DFT results

B2 thallous chloride by r2SCAN -> energy of formation -1.2 eV/atom; vs measured: formation enthalpy -48.6 kcal/mol, or -1.05 eV/atom (298 K)
CaSiN2 (calcium silicon nitride) in Pbca, no. 61, structure from r2SCAN relaxation by B3LYP -> calculated least direct gap 5.21 eV; vs measured: optical gap 4.16 eV (orthorhombic, powder, diffuse reflection spectrum)
rocksalt ytterbium monoselenide by AM05 -> lattice constant a 5.738 Å; vs measured: a = 5.934 Å
uraninite (uranium(IV) oxide) by r2SCAN+U -> isotropic shear modulus 86.7 GPa, isotropic Young's modulus 228 GPa, isotropic Poisson's ratio 0.314, elastic constant C11 379 GPa, elastic constant C12 117 GPa, elastic constant C13 117 GPa; vs measured: shear modulus 87.6 GPa (298 K, isotropic average from single-crystal elastic constants), Young's modulus 192.9 GPa (ceramic, 298 K, density 10.37 g/cm3), Poisson's ratio 0.324 (fluorite, 296 K, Hill average of measured single-crystal constants, ultrasonic pulse), C11 396 GPa (fluorite, single crystal), C12 118.7 GPa (298 K)